Computed values

Calculations on RhPSe (P213) with hybrid DFT (HSE06) yield a computed smallest direct gap of 2.148 eV. Calculations on the (11-20) surface of Cd2Zn3S3Se2 (R3m) (4.0 Å film) with DFT (r2SCAN) yield a surface energy of 0.33 J/m².